Calculated properties

C18H26N2O14S2 in P-1 by r2SCAN+rVV10 → electron effective mass at 14° from [110] 4.8 m₀, electron effective mass me* at 19° from a 14 m₀